{"formula": "Ba4O7", "sg": "P4mm, tetragonal", "case": "element: Cu", "xc": "HSE06", "average binding energy per Cu atom in the voids [eV]": 0.40, "volumetric strain ΔV/V_0 due to filling with Cu [%]": 20.1, "calculated band gap after filling with copper [eV]": 2.30}